{"formula": "α-quartz SiO2(0001) with 9.7 F per nm²", "case": "recoil ejection of SiF2 from the surface, E_recoil = 17.83 eV applied to SiF2 as a whole along the outward surface normal, 2 Si-O surface bonds, Si 1.29 Å below the topmost atom, 1.44 nm² cell, 0 K, single trajectory, desorbing fragment = kicked atoms and any ligands dragged along, minus those lost", "xc": "r2SCAN molecular dynamics", "remark": "may be off, as the trajectory didn't conserve energy well", "KE_⊥ of the departing fragment at 235.35 fs [eV]": 0.16, "KE_⊥ of the departing fragment at 295.35 fs [eV]": 0.15, "KE_⊥ of the departing fragment at 361.56 fs [eV]": 0.39}